Computed values

crystal, space group, theory, remark, formation energy [eV/atom], lab value
AlAgSe2, "Ama2, orthorhombic", HSE06, doubtful: it includes the strain energy of another functional's geometry, -0.68, -
Y2InC, P63/mmc, r2SCAN+SOC, -, -0.58, -
U2SbN2, "P-3m1, trigonal", HSE06, -, -1.44, -
Al3Ru4Ta, "P4/mmm, tetragonal", PET-OMAD-S (machine-learned potential), -, -0.69, -
PbO2, "C2/m, monoclinic", RPA@r2SCAN, -, -0.90, "PbO2 (tetragonal, P42/mnm): formation enthalpy = -276.6 kJ/mol (293 K)"
Ir2Ti4Si3Ge, "Cm, monoclinic", PBEsol, -, -0.90, -
GaCo4Ni3, "P4/mmm, tetragonal", r2SCAN, doubtful: it includes the strain energy of another functional's geometry, -0.06, -
InAl3Cu2Ag, "Amm2, orthorhombic", LDA, doubtful: it includes the strain energy of another functional's geometry, 0.02, -